| Crystal | Case | Theory | Result |
|---|---|---|---|
| first intermediate in the aqueous cleavage of the Si-O bond of Si(OH)3-OSiH3 (a cluster model of SiO2) by water | 4 further explicit waters, in pure water, associative path; at this point: adduct | B3LYP-D4/C-PCM | Si-O distance (bond to the leaving group) 1.765 Å |
| intermediate in the aqueous cleavage of the Si-O bond of Si(C3H7)(OH)2-OSiH3 (a cluster model of a low-k film or a silane's monolayer) by F⁻ | 3 further explicit waters, etchant at 1 mol/L, associative path; at this point: adduct | B3LYP-D4/C-PCM | Si-O distance (bond to the leaving group) 1.733 Å; Si-F distance (new bond) 1.854 Å; angle between the new bond and the bond to the leaving group 172 degrees |
| the gas-phase reaction Si(OCH3)3(CH2CH2CH3) + Si(OH)(OSiH3)3 → Si(OCH3)2(CH2CH2CH3)(OSi(OSiH3)3) + CH3OH | second reactant: a molecular model of a lone silanol; surface modeled: silica | ωB97X-D3(BJ) | Si-O distance (reacting bond in the first reactant) 1.64 Å; Si-O Mayer bond order (reacting bond in the first reactant) 1.21; Hirshfeld charge on the Si in the first reactant 0.51 e; H-O distance (reacting bond in the second reactant) 0.96 Å; H-O Mayer bond order (reacting bond in the second reactant) 0.93 |
| second transition state in the aqueous cleavage of the Si-O bond of Si(OH)2F-OSiH3 (a cluster model of SiO2) by acid hydrolysis with H3O⁺ | 3 further explicit waters, etchant at 1 mol/L, associative path; at this point: 2 H transfers | B3LYP-D4/C-PCM | Si-O distance (bond to the leaving group) 1.783 Å; magnitude of the imaginary frequency 371 cm-1 |
| second transition state in the aqueous cleavage of the Si-O bond of Si(OCH2CH3)3-OCH2CH3 by acid hydrolysis with H3O⁺ | 3 further explicit waters, etchant at 1 mol/L, associative path; at this point: Si-O breaks and H transfer | B3LYP-D4/C-PCM | Si-O distance (bond to the leaving group) 2.257 Å; magnitude of the imaginary frequency 138 cm-1 |
| first transition state in the aqueous cleavage of the Si-O bond of Si(NH2)2(OH)-OSiH3 (a cluster model of silicon oxynitride) by HF2⁻ | 3 further explicit waters, etchant at 1 mol/L, associative path; at this point: Si-F forms | B3LYP-D4/C-PCM | Si-O distance (bond to the leaving group) 1.633 Å; magnitude of the imaginary frequency 90 cm-1; Si-F distance (forming bond) 2.506 Å; angle between the forming bond and the bond to the leaving group 175 degrees |
| first TS of Si-O cleavage (SiO$_2$ cluster model Si(OSiH$_3$)F$_2$-OSiH$_3$, etchant HF with H$_3$O⁺, aqueous) | 3 further explicit waters, etchant at 1 mol/L, its parts already together, associative path; at this point: Si-F forms and H transfer | B3LYP-D4/C-PCM | Si-O distance (bond to the leaving group) 1.623 Å; magnitude of the imaginary frequency 102 cm-1; Si-F distance (forming bond) 2.032 Å; angle between the forming bond and the bond to the leaving group 86 degrees |
| second transition state in the aqueous cleavage of the Si-O bond of Si(OH)-O at a corner of the prism Si6O9, on the edge between its two triangles, whose other corners bear H (a cluster model of SiO2) by F⁻ | 3 further explicit waters, etchant at 1 mol/L, associative path; at this point: Si-O breaks | B3LYP-D4/C-PCM | Si-O distance (bond to the leaving group) 2.399 Å; magnitude of the imaginary frequency 134 cm-1 |
| first intermediate in the aqueous cleavage of the Si-O bond of SiF3-OSi(CH3)3 (a cluster model of a silylated oxide or low-k film) by H3PO4 | 3 further explicit waters, etchant at 1 mol/L, associative path; at this point: adduct | B3LYP-D4/C-PCM | Si-O distance (bond to the leaving group) 1.636 Å |
| second transition state in the aqueous cleavage of the Si-O bond of Si(OSiH3)2(OH)-OSiH3 (a cluster model of SiO2) by HF2⁻ with NH4⁺ | 3 further explicit waters, etchant at 1 mol/L, its parts already together, associative path; at this point: H transfer | B3LYP-D4/C-PCM | Si-O distance (bond to the leaving group) 1.856 Å; magnitude of the imaginary frequency 506 cm-1 |
| gas-phase reaction Si(OCH3)3(CH2CH2CH3) + HOSiH2OSiH2OH → Si(OCH3)2(CH2CH2CH3)(OSiH2OSiH2OH) + CH3OH | second reactant: a molecular model of a pair of neighbouring silanols; surface modeled: silica | ωB97X-D3(BJ) | Si-O distance (reacting bond in the first reactant) 1.64 Å; Si-O Mayer bond order (reacting bond in the first reactant) 1.21; Hirshfeld charge on the Si in the first reactant 0.51 e; H-O distance (shorter reacting bond in the second reactant) 0.96 Å; H-O Mayer bond order (shorter reacting bond in the second reactant) 0.94; H-O distance (longer reacting bond in the second reactant) 0.97 Å |
| transition state of the gas-phase ligand exchange Ir(acac)(CO)2 + SiH2Cl2 → IrH(CO)2 + SiHCl2OC(CH3)(CHC(CH3)(O)) | singlet path; acac: acetylacetonate | ωB97X-D3(BJ) | Si-O distance (forming bond) 1.97 Å; Si-O Mayer bond order (forming bond) 0.48 |
| second activated complex formed when an aqueous H$_2$F$_3$⁻ ion cleaves the silicon–oxygen bond of the SiO$_2$ model compound Si(OH)$_3$-OSiH$_3$ | 3 further explicit waters, etchant at 1 mol/L, associative path; at this point: H transfer | B3LYP-D4/C-PCM | Si-O distance (bond to the leaving group) 1.663 Å; magnitude of the imaginary frequency 548 cm-1 |
| intermediate in the aqueous cleavage of the Si-O bond of Si(OH)2-O in the ring Si(OH)2O(SiH2O) (a cluster model of strained SiO2) by HF2⁻ | 3 further explicit waters, etchant at 1 mol/L, associative path; at this point: adduct | B3LYP-D4/C-PCM | Si-O distance (bond to the leaving group) 1.998 Å; Si-F distance (new bond) 1.656 Å; angle between the new bond and the bond to the leaving group 174 degrees |
| intermediate state in Si-O bond cleavage by F⁻(aq) in SiO$_2$ modeled as the cluster Si(OH)$_3$-OSiH$_3$ | 1 further explicit water, etchant at 1 mol/L, associative path; at this point: adduct | B3LYP-D4/C-PCM | Si-O distance (bond to the leaving group) 1.746 Å; Si-F distance (new bond) 1.771 Å; angle between the new bond and the bond to the leaving group 180 degrees |
| the second transition state in the aqueous cleavage of the Si-O bond of Si(OSiH3)2(CH3)-OSiH3 (a cluster model of a low-k organosilicate) by NH3 | 3 further explicit waters, etchant at 1 mol/L, associative path; at this point: Si-O breaks | B3LYP-D4/C-PCM | Si-O distance (bond to the leaving group) 2.449 Å; magnitude of the imaginary frequency 115 cm-1 |
| first intermediate in the aqueous cleavage of the Si-O bond of Si(OH)F2-OSiH3 (a cluster model of SiO2) by water (helped by H3PO4) | 3 further explicit waters, etchant at 1 mol/L, associative path; at this point: adduct | B3LYP-D4/C-PCM | Si-O distance (bond to the leaving group) 1.637 Å |
| first transition state in the aqueous cleavage of the Si-O bond of Si(OSiH3)3-OH (a cluster model of SiO2) by HF with acetic acid | 3 further explicit waters, etchant at 1 mol/L, its parts already together, associative path; at this point: Si-F forms and H transfer | B3LYP-D4/C-PCM | Si-O distance (bond to the leaving group) 1.652 Å; magnitude of the imaginary frequency 123 cm-1; Si-F distance (forming bond) 2.226 Å; angle between the forming bond and the bond to the leaving group 82 degrees |
| the first intermediate in the aqueous cleavage of the Si-O bond of SiF3-OSi(CH3)3 (a cluster model of a silylated oxide or low-k film) by F⁻ | 3 further explicit waters, etchant at 1 mol/L, associative path; at this point: adduct | B3LYP-D4/C-PCM | Si-O distance (bond to the leaving group) 1.642 Å |
| first intermediate in the aqueous cleavage of the Si-O bond of Si(OPO(OH)2)(OSiH3)2-OSiH3 (a cluster model of SiO2) by H3PO4 | 3 further explicit waters, etchant at 1 mol/L, associative path; at this point: adduct | B3LYP-D4/C-PCM | Si-O distance (bond to the leaving group) 1.662 Å |
| reactant complex of the gas-phase reaction Si(OCH3)3(CH2CH2CH3) + Si(OH)3(Si(OH)3) → Si(OCH3)2(Si(OH)3)(CH2CH2CH3) + Si(OH)3(OCH3) | singlet; second reactant: a molecular model of an oxygen vacancy, which is an Si-Si bond; surface modeled: silica | ωB97X-D3(BJ) | Si-O distance (bond that the reaction forms) 3.73 Å; Si-O Mayer bond order (bond that the reaction forms) 0.00 |
| TS1 (SiF$_3$-OSi(OSiH$_3$)$_3$ + HF, Si–O cleavage, SiO$_2$ cluster model, aq.) | 3 further explicit waters, etchant at 1 mol/L, associative path; at this point: Si-F forms and H transfer | B3LYP-D4/C-PCM | Si-O distance (bond to the leaving group) 1.588 Å; magnitude of the imaginary frequency 134 cm-1; Si-F distance (forming bond) 2.416 Å; angle between the forming bond and the bond to the leaving group 81 degrees |
| intermediate in the aqueous cleavage of the Si-O bond of Si(OH)2F-OSi(OH)3 (a cluster model of SiO2) by OH⁻ with N(CH3)4⁺ | 3 further explicit waters, etchant at 1 mol/L, its parts already together, associative path; at this point: adduct | B3LYP-D4/C-PCM | Si-O distance (bond to the leaving group) 1.743 Å |
| intermediate in the aqueous cleavage of the Si-O bond of Si(OH)3-OH by OH⁻ | 3 further explicit waters, etchant at 1 mol/L, associative path; at this point: adduct | B3LYP-D4/C-PCM | Si-O distance (bond to the leaving group) 1.765 Å |
| third intermediate in the aqueous cleavage of the Si-O bond of SiF3-OSiF3 (a cluster model of SiO2) by HF with H3O⁺ | 3 further explicit waters, etchant at 1 mol/L, its parts already together, associative path; at this point: adduct | B3LYP-D4/C-PCM | Si-O distance (bond to the leaving group) 2.006 Å |
| second transition state in the aqueous cleavage of the Si-O bond of Si(OSiH3)(OH)2-OSiH3 (a cluster model of SiO2) by NH2OH (by its O) | 3 further explicit waters, etchant at 1 mol/L, associative path; at this point: Si-O breaks | B3LYP-D4/C-PCM | Si-O distance (bond to the leaving group) 2.346 Å; magnitude of the imaginary frequency 202 cm-1 |
| third intermediate in the aqueous cleavage of the Si-O bond of SiF3-OB(OH)3⁻ (a cluster model of borosilicate glass) by acid hydrolysis with H3O⁺ | 3 further explicit waters, etchant at 1 mol/L, associative path; at this point: adduct | B3LYP-D4/C-PCM | Si-O distance (bond to the leaving group) 1.886 Å |
| first intermediate in the aqueous cleavage of the Si-O bond of Si(OH)3-OPO(OH)2 (a cluster model of phosphosilicate glass) by acid hydrolysis with H3O⁺ | 3 further explicit waters, etchant at 1 mol/L, associative path; at this point: adduct | B3LYP-D4/C-PCM | Si-O distance (bond to the leaving group) 1.742 Å |
| the third transition state in the aqueous cleavage of the Si-O bond of Si(OSiH3)2(CH3)-OSiH3 (a cluster model of a low-k organosilicate) by HF with acetic acid | 3 further explicit waters, etchant at 1 mol/L, its parts already together, associative path; at this point: Si-O breaks | B3LYP-D4/C-PCM | Si-O distance (bond to the leaving group) 2.193 Å; magnitude of the imaginary frequency 58 cm-1 |
| the first transition state in the aqueous cleavage of the Si-O bond of Si(OSiH3)3-OH (a cluster model of SiO2) by HF with H3O⁺ | 3 further explicit waters, etchant at 1 mol/L, its parts already together, associative path; at this point: Si-F forms and 2 H transfers | B3LYP-D4/C-PCM | Si-O distance (bond to the leaving group) 1.660 Å; magnitude of the imaginary frequency 220 cm-1; Si-F distance (forming bond) 2.169 Å; angle between the forming bond and the bond to the leaving group 81 degrees |
| intermediate in the aqueous cleavage of the Si-O bond of Si(OSiH3)2(NH2)-OSiH3 (a cluster model of silicon oxynitride) by F⁻ | 3 further explicit waters, etchant at 1 mol/L, associative path; at this point: adduct | B3LYP-D4/C-PCM | Si-O distance (bond to the leaving group) 1.753 Å; Si-F distance (new bond) 1.776 Å; angle between the new bond and the bond to the leaving group 179 degrees |
| second activated complex formed when an aqueous OH⁻ ion cleaves the silicon–oxygen bond of the SiO$_2$ model compound Si(OH)$_2$F-OSi(OH)$_3$ | 2 further explicit waters, etchant at 1 mol/L, associative path; at this point: Si-O breaks | B3LYP-D4/C-PCM | Si-O distance (bond to the leaving group) 2.336 Å; magnitude of the imaginary frequency 128 cm-1 |